Calculated properties

crystal	symmetry	system	method	remark	result
amorphous HfO2 surface with an OH density of 6.7 nm⁻²	-	reaction SnCl4 → SnCl3* + Cl*, slab cell with a surface area of 1.19 nm²	optB88-vdW//r²SCAN+rVV10	not checked against measurements; one patch of a glass that a learned potential made	reaction energy (from the separated reactants to the adsorbed products) -1.56 eV
P-4m2 Si3Ge with 12.5% P substitution on the Ge sublattice (1.5×10²¹ cm⁻³)	-	non-SOC calculation, ordered alloy host at its undoped r2SCAN lattice constants, periodic neutral impurity array	LAK on r²SCAN geometries	the same calculation in HSE06 missed its lab check; the sampled k-points may miss some valleys	Fermi level above the valence band edge 1.399 eV; optical effective mass of the electrons 0.484 m_e; unscreened plasma energy 2.07 eV
amorphous SiO2 with 4.1 OH per nm²	-	reaction O-[C4H12NSi]* + Hf(MeCp)2Me(OMe) → O-Hf(MeCp)2(OMe)* + [C4H12NSi]Me (Hf(MeCp)2Me(OMe) = methoxo(methyl)bis(methylcyclopentadienyl)hafnium) at a full inhibitor layer of bis(dimethylamino)dimethylsilane (bound by SiMe2(NMe2)2 + H* → SiC4H12N* + C2H7N; 2.1 per nm²), less one molecule per cell,, 1.45 nm² cell, gas at 10 Pa	transition-state theory on rev-vdW-DF2//r²SCAN+rVV10	not checked against measurements; a higher saddle may lie on the way; from a constrained structure, not a true saddle; one patch of a glass that a learned potential made; the reference layer relaxed to a lower form; the slab has a lower form; with estimated vibrations	log10 of the rate constant of the reaction from the adsorbed state in s⁻¹ (250 °C) -17.7
one Ag atom on free-standing graphene with a divacancy whose 4 rim atoms are each terminated by one H	-	-	HSE06+rVV10 on r²SCAN+rVV10 geometries	the same calculation in r2SCAN+rVV10 missed its lab check	binding energy (at its deepest site, against the free atom, positive if bound) 0.31 eV; energy relative to the free atom (at the transition state for passing through) 2.25 eV; energy relative to an adatom on the pristine sheet (at its deepest site) -0.14 eV; energy relative to an adatom on the pristine sheet (at the transition state for passing through) 2.43 eV
the gas-phase ion-pair formation e⁻ + Y(NH2)3 → Y(NH2)2⁺ + NH2⁻ + e⁻	-	-	ωB97M-V//ωB97X-D3(BJ)	not checked against measurements	thermochemical threshold energy at 0 K 8.99 eV
gaseous AlCl2(OEt)	-	name: dichloro(ethoxo)aluminium	B2GP-PLYP-D3(BJ)//ωB97X-D3(BJ)	not checked against measurements	vertical ionization energy 10.97 eV; adiabatic ionization energy 10.14 eV; adiabatic electron affinity 0.87 eV; anion vertical detachment energy 2.31 eV
Li-Ta co-doped wurtzite AlN with 12.5% Li and 12.5% Ta on the cation sites	-	fully relaxed, single Al36Li6Ta6N48 SQS	r²SCAN+rVV10	not checked against measurements	lattice constant a 3.203 Å; lattice constant c 4.867 Å
interstitial H in amorphous In-Sn oxide (In:Sn = 9:1)	-	charge +1, as a hydroxyl whose O is bonded to In at 2.24 Å, Sn at 2.29 Å, In at 2.47 Å, with the next O 2.29 Å from H	r2SCAN	a learned potential made the glass; this method's wavenumbers just missed their lab check	harmonic O-H stretch wavenumber 3583 cm-1; O-H bond length 0.976 Å; Bader charge of H 0.59 e
HN(CH3)2 adsorbed on Si-terminated NiSi2(111)	-	-	optB88-vdW//rev-vdW-DF2	the same calculation in rev-vdW-DF2 missed its lab check on binding energies	harmonic free energy of adsorption at 10 Pa (200 °C) 0.13 eV; harmonic free energy of adsorption at 10 Pa (300 °C) 0.38 eV; harmonic free energy of adsorption at 10 Pa (400 °C) 0.64 eV
solid Ni(C6H14NO)2 (C6H14NO has SMILES CN(C)C(C)(C)C[O-])	-	molecular crystal, space group Pbca, 4 formula units per primitive cell	r²SCAN+rVV10//rev-vdW-DF2	the same calculation in rev-vdW-DF2 missed its lab check on differences between like compounds; melting and decomposition are ignored	log10 of the vapor pressure in Pa (25 °C) -6.6; log10 of the vapor pressure in Pa (125 °C) -0.8; log10 of the vapor pressure in Pa (175 °C) 1.1; log10 of the vapor pressure in Pa (225 °C) 2.6; sublimation temperature at a vapor pressure of 1 Torr 482 K
CsHg2	Imma	structure optimized with r2SCAN, axes chosen so that c > b > a	HSE06	-	product ρλ of resistivity and mean free path (constant mean free path, along a) 24.4 ×10⁻¹⁶ Ω m²; product ρλ of resistivity and mean free path (constant mean free path, along b) 30.9 ×10⁻¹⁶ Ω m²; product ρλ of resistivity and mean free path (constant mean free path, along c) 36.3 ×10⁻¹⁶ Ω m²; product ρλ of resistivity and mean free path (constant mean free path, from the conductivity's mean over directions) 29.7 ×10⁻¹⁶ Ω m²
bare (0001)-oriented α-Al2O3 substrate	-	ordered monolayer of the phosphonic acid C11H25O4P (R-PO(OH)2 → RPO3H* + H*, R = 11-hydroxyundecyl, H* on a surface anion), packing density 3.41 molecules/nm², 2 per supercell	r²SCAN+rVV10 on rev-vdW-DF2 geometries	this kind of calculation missed its lab check; such changes were mostly too negative; protons moved, so the layer isn't quite the equation's product; includes a rearrangement of the surface	change in work function on coating (the step in the vacuum level, with no band bending) 0.44 eV